Crystal	Symmetry	Functional	Remark	Result
Cd2Pb2SeTe3	Pmmm	r2SCAN	doubtful	density of states within about 0.2 eV of the Fermi level 0.159 states/eV per atom
B2 AgSc	-	PBE	-	density of states within about 0.2 eV of the Fermi level 0.870 states/eV per atom; mean Fermi velocity 4.298 10⁵ m/s